PBEsol predicts that the O_i^{0} defect in tetragonal magnesium zinc oxide (MgZn5O6) in P-4m2, no. 115 (48-atom cell, from the pure elements) has an E_f of 1.73 eV.

LDA gives rhombohedral niobium vanadium carbide (Nb2V2C3) in R3m, no. 160 an electronic density of states near the Fermi level (within about 0.4 eV) of 0.611 states/eV per atom.

r²SCAN+rVV10 predicts that the V_Se^{0} defect (site 7 of 8) in triclinic niobium tungsten molybdenum selenide (Nb2WMoSe8) in P1, no. 1 (24-atom cell) (remark: doubtful: the average over energy may be far from the value at the Fermi level itself, and can even change the other way) has an electronic density of states near the Fermi level (within about 0.4 eV) of 0.342 states/eV per atom.

HLE17 gives the N_O defect in cubic barium titanium tin oxide (Ba2TiSnO6) in Fm-3m, no. 225 (1 in 24) a total magnetization of the cell of 1 μB and a maximum spin magnetic moment on a single atom of 0.687 μB.

HSE06 gives the V_Pt^{0} defect (site 6 of 7) in orthorhombic intermetallic Pt13Ag3 in Amm2, no. 38 (32-atom cell) an electronic density of states near the Fermi level (within about 0.4 eV) of 0.836 states/eV per atom.

HSE06 predicts that the Se_S^{0} defect (site 4 of 5) in monoclinic Cd5ZnS5Se in Cm, no. 8 (36-atom cell, from the pure elements) (remark: doubtful: it includes the strain energy of another functional's geometry) has an E_f of 0.06 eV.

LDA predicts that orthorhombic La4SbSe2S(110) surface in Imma, no. 74 (6.1 Å film) (remark: doubtful: it includes the strain energy of another functional's geometry) has a surface energy γ of 0.65 J m-2.

HSE06 gives the Br_S defect (3-fold site) in monoclinic Ag2Cr2SiS6 in C2/m, no. 12 (1 in 18) (remark: not the ground state) a computed width of the largest electronic gap close to EF of 1.568 eV, a computed occupied-unoccupied gap of 0.000 eV, a total magnetization of the cell of 17 μB and a maximum spin magnetic moment on a single atom of 2.964 μB.